Simulation summary

rev-vdW-DF2 predicts that TaSn3S4Te4 (Pm) has an electronic density of states near the Fermi level (within about 0.4 eV) of 0.339 states/eV per atom.
LDA predicts that PbInAu₄Ag₂Mg₄ (P2/m) has an electronic density of states near the Fermi level (within about 0.4 eV) of 0.285 states/eV per atom.
HSE06 gives Co₈WNb₂Ta (P3m1) an electronic density of states near the Fermi level (within about 0.4 eV) of 0.735 states/eV per atom.
r2SCAN predicts that VTiCr₂N₄ (Cm) (at the lattice parameters of Cr₂TiNbN₄) has an electronic density of states near the Fermi level (within about 0.4 eV) of 0.363 states/eV per atom, an electron spin polarization in an energy window around EF of 24.85 % and a maximum site-projected spin moment of 2.554 μB.
HSE03 gives HfTi2PdNi3As4 (Pm) an electronic density of states near the Fermi level (within about 0.4 eV) of 0.228 states/eV per atom.
r²SCAN+rVV10 predicts that Zr4Pt2NiPd (P1) has an electronic density of states near the Fermi level (within about 0.4 eV) of 0.745 states/eV per atom.
revTPSS predicts that Ta3MoN2 (P3m1) has an electronic density of states near the Fermi level (within about 0.4 eV) of 0.520 states/eV per atom.
LDA predicts that Ni₄PdCoPt₂Si₄ (Amm2) ((001) plane strained biaxially by +1%) has an electronic density of states near the Fermi level (within about 0.4 eV) of 0.386 states/eV per atom.